Simulation summary

Q: What does GGA-PBEsol give for Ni10HgAu (C2/m)?
A: The shortest distance from Au to its first shell of neighbours is 2.553 Å and the longest distance from Au to its first shell of neighbours is 2.602 Å.

Q: What does r2SCAN+D3(BJ) give for PdAu2F5 (C2/m) (+2% uniaxial strain along [100], other dimensions held) (remark: doubtful)?
A: The shortest distance from Au to its first shell of neighbours is 2.089 Å and the longest distance from Au to its first shell of neighbours is 2.089 Å.

Task: estimate the r²SCAN result for Ta4Pd3Au (Pm).
Answer: shortest distance from Au to its first shell of neighbours 2.715 Å and longest distance from Au to its first shell of neighbours 2.798 Å